First-principles data

| crystal | symmetry | case | functional | remark | result |
|---|---|---|---|---|---|
| C-type lutetium pyrosilicate | - | substitutional sulfur impurity at the oxygen site (site 3 of 3), sublattice concentration 1/28 | DFT-r2SCAN | doubtful: the cell isn't fully relaxed | energy of substitution 4.16 eV |
| ordered LaSe0.75S0.25 | Pm-3m | - | DFT-r2SCAN | - | V/N 27.8 Å3/atom |
| La5Pd2Ga | Fmmm | neutral Pd interstitial, 32-atom cell, from the pure elements | DFT-PBEsol | - | formation energy -0.68 eV |
| Fe6Co | - | thin film exposing the (11-20) face, around 10 Å thick, {321} surface in the parent cubic setting, substitutional Ru on the outermost Fe sites | DFT-r2SCAN | - | work function Φ 4.62 eV |
| TiIrCoAl(110) | P4mm | film thickness 4.3 Å | SG4 | - | calculated electronic band gap 0.00 eV |
| Y3BiO7 | P-1 | substitutional germanium impurity at the bismuth site (site 2 of 2), sublattice concentration 1/4 | HISS | - | calculated width of the largest electronic gap close to E_F 2.746 eV; calculated E_LUMO − E_HOMO 0.532 eV; total spin moment m_s of the cell 1 Bohr magnetons; highest spin moment of any atom 0.302 Bohr magnetons |
| RhCo2 | Fd-3m | neutral Rh-on-Co antisite, 24-atom cell | DFT-r2SCAN | - | electronic density of states near the Fermi level (within about 0.4 eV) 0.791 states/eV per atom; spin polarization near the Fermi level -69.30 %; total spin moment m_s of the cell 38.03 Bohr magnetons; highest spin moment of any atom 2.118 Bohr magnetons |
| Ni5CuAl4(101) | P4/mmm | film thickness 11.3 Å | optPBE-vdW | - | electronic density of states near the Fermi level (within about 0.2 eV) 0.522 states/eV per atom |
| CdSnWO6 | P42nm | (100) surface, 9.7 Å film | r2SCAN+rVV10 | - | ionisation energy 7.84 eV |
| Pb3STeSe | C2/m | - | vdW-DF-cx | doubtful: it includes the strain energy of another functional's geometry | energy of mixing ΔE_mix (reference states: Pb3STe2 and Pb3SSe2, both in space group P-3m1) 13.12 meV per atom |
| MgCu2GeSe4 | I-42m | (100) surface, 8.6 Å film | r2SCAN+D3(BJ) | - | EA 4.51 eV |
| MgCN2 (magnesium cyanamide) | R-3m | (11-20) surface, film thickness 6.5 Å | DFT-HSE06 | - | ionisation energy 6.36 eV |
| Ca3STe2 | P-3m1 | (11-20) surface, 8.6 Å film | DFT (LDA) | - | EA 2.95 eV |
| GdPdSb(10-10) | P63mc | film thickness 15.8 Å | DFT-r2SCAN | - | surface energy γ 1.24 J/m² |
| Sr3Ca5 | R-3m | (11-20) surface, 6.0 Å film | DFT-HSE06 | doubtful: it includes the strain energy of another functional's geometry | surface energy γ 0.47 J/m² |
| Mg12RhIn3 | P4/mmm | neutral hydrogen at an interstitial site, 32 atoms/cell | DFT-HSE06 | - | electronic density of states near the Fermi level (within about 0.4 eV) 0.358 states/eV per atom |
| RhSb | - | thin film exposing the (001) face, ca. 10 Å thick, outermost antimony exchanged for bismuth | DFT-PBEsol | - | electronic density of states near the Fermi level (within about 0.2 eV) 0.409 states/eV per atom |
| ordered BaCu2Sn0.5Ge1.5 | C222 | substitutional antimony impurity at the germanium site (4-fold site), sublattice concentration 1/9 | r2SCAN+SOC | - | electronic density of states near the Fermi level (within about 0.4 eV) 0.483 states/eV per atom |
| Y2ZrRh3(10-10) | P-3m1 | film thickness 4.1 Å | DFT-PBEsol | - | work function Φ 3.08 eV |
| PbCd5S2Se4 | Cm | neutral Cd vacancy (site 5 of 5), 36-atom cell | r2SCAN+rVV10 | - | calculated width of the largest electronic gap close to E_F 0.825 eV; calculated E_LUMO − E_HOMO 0.312 eV |
| BiRhBr6 | - | neutral missing bismuth atom in a sheet, relative to the pure elements, supercell of 32 atoms | DFT-HSE06 | - | formation energy 5.78 eV |
| C15 TaCr2 | - | - | AM05 | - | electronic density of states near the Fermi level (within about 0.4 eV) 1.072 states/eV per atom |
| Mg2PtSn | P63/mmc | (0001) surface, 4.2 Å film | DFT-PBEsol | - | surface energy γ 1.01 J/m² |
| ZrTaNb2 | P4/mmm | neutral zirconium antisite on the tantalum site, relative to the pure elements, supercell of 32 atoms | rev-vdW-DF2 | doubtful: it includes the strain energy of another functional's geometry | formation energy 0.24 eV |
| IrCo4(001) | I4/mmm | film thickness 8.5 Å | DFT-HSE06 | - | net magnetic moment μ 1.72 μB per atom |
| BaSrSnTe3 | C2 | - | DFT-PBEsol | - | formation energy -1.22 eV per atom |
| TiRhP | P31m | neutral Ti vacancy, 27-atom cell | DFT-HSE06 | - | electronic density of states near the Fermi level (within about 0.4 eV) 0.509 states/eV per atom |
| Y2Pt2In3 | C2/m | neutral In-on-Pt antisite, 28-atom cell | revTPSS | - | electronic density of states near the Fermi level (within about 0.4 eV) 0.558 states/eV per atom |
| NbVO5 | C2/m | substitutional tin impurity at the niobium site, sublattice concentration 1/6 | r2SCAN+D3(BJ) | - | doped-site bond distance d_avg, averaged over the 6 nearest neighbours 2.039 Å; ΔV/V (per-atom volumes) 2.143 % |
| CaCuIn2 | Cmcm | substitutional zirconium impurity at the calcium site, sublattice concentration 1/8 | DFT-r2SCAN | - | energy of substitution 1.12 eV |
| MgY2S3(10-10) | P-3m1 | film thickness 9.8 Å | DFT-PBEsol | - | average nearest-neighbor distance ⟨d_NN⟩ 2.570 Å; film thickness measured between the outermost atomic centers 8.620 Å; shortest nearest-neighbor distance 2.399 Å |
| HfW2RuO8(010) | Cmm2 | film thickness 6.9 Å | r2SCAN+rVV10 | - | surface energy γ 1.45 J/m² |